First-principles data

Sc3Al2BN6 (space group P3m1, #156), lattice fixed to that of Ga3Al2BN6; vdW-DF-C09; theoretical direct band gap 2.726 eV